Calculated properties

At the HSE06 on r²SCAN+rVV10 geometries level, wurtzite-structure AlN containing 8.33 at.% gallium and 8.33 at.% lutetium relative to total cations (stress-free, one quasi-random Al40Ga4Lu4N48 cell) (remark: this method missed its lab check) shows a computed energy band gap (counting any defect levels) of 4.98 eV.
According to HSE06 on r²SCAN+rVV10 geometries, wurtzite AlN with Hf on 6.25% of the cation sites and compensating vacancies on 2.08% of the cation sites ((0001) film at 0% biaxial strain, one quasi-random Al44Hf3N48 cell, lowest unconstrained path found for polarization reversal in 48 formula units) has a computed energy band gap (at the transition state) of 3.84 eV.
At the rev-vdW-DF2 level, a monolayer of ZrSe₂ atop a polar Al₂Se₃ monolayer isostructural with α-In₂Se₃ (1×1 on 1×1 cells, the polar layer strained to fit, the polar layer's dipole towards ZrSe2, which lies on its fourfold side) (remark: not checked against measurements; rough, as the gap is nearly or fully closed; a negative gap means that bands overlap) shows a computed energy band gap of 0.00 eV.
At the DD-PBE0 on r²SCAN+rVV10 geometries level, perovskite (KTaO₃)_8 containing 4 substitutional Nb at Ta positions (one quasi-random cell, stress-free, space group Cc) (remark: not checked against measurements) shows a computed energy band gap of 3.60 eV.
According to DFT-HSE06, (Al, V) co-doped monoclinic HfO₂ (P21/c) with 9.38% Al and 9.38% V on the cation sites (stress-free, one quasi-random Hf26Al3V3O64 cell) (remark: not checked against measurements) has a computed energy band gap (counting any defect levels) of 3.62 eV.
According to DFT-r2SCAN, rock salt ZnO with Na on 25% of the cation sites and In on 25% of the cation sites (stress-free, one quasi-random Zn24Na12In12O48 cell) (remark: the same calculation in HSE06 missed its lab check) has a computed energy band gap (counting any defect levels) of 1.68 eV.
According to DFT-PBEsol, Gd-doped polar orthorhombic Hf₀.₅Zr₀.₅O₂ (Pca2₁) with Gd on 6.25% of cation sites and charge-compensating vacancies on 1.56% of O sites (clamped to the polar phase's (001) plane at +2% biaxial strain, in its own lowest orientation, one quasi-random Hf15Zr15Gd2O63 cell) (remark: not checked against measurements; 4f levels left out) has a computed energy band gap (counting any defect levels) of 3.42 eV.
According to DFT (LDA), a 180°-rotated stack of CdI₂-type monolayer ZnBr₂ on monolayer SnSe₂ with AbC BaC registry (sites lettered from the bottom, anions in capitals, strained to a common lattice) (remark: not checked against measurements) has a computed energy band gap of 0.60 eV.